First-principles data

triclinic CdCuAg2Cl6 (P1) | r2SCAN+U | volume: 22.6 Å³ per atom
orthorhombic MoUCsO6 (Imma) | r2SCAN+U | volume: 17.2 Å³ per atom